Calculated properties

formula & system & method & remark & average length of the stretching bonds [Å] & Cartesian interatomic force constant along the bond [eV/Å²] & band composition (share of the assigned motion) [%] \\
\hline
(101)-oriented alpha-cristobalite SiO$_2$ with 4.9 Q3 Si-OH surface sites per nm² & band of the Si-O stretch of OH bonded to Si (mixed with the motion of the slab's own bonds; 2 modes per cell) at the reacting site after the step O-H* + SiH2I2 → O-SiH2I* + HI, cell area 1.6 nm² & r²SCAN+rVV10 & the product may have lower forms & 1.626 & 26.9 & 69 \\